Simulation summary

According to HISS, orthorhombic Ca3Pd2 (Immm) (remark: doubtful: it relaxed to a cell whose proportions differ from the given one's by over 8%) has a density of states within about 0.2 eV of the Fermi level of 0.424 states/eV per atom.

According to BLYP, Sr3Al2SnGe (Imm2) has a volume of 32 Å³ per atom.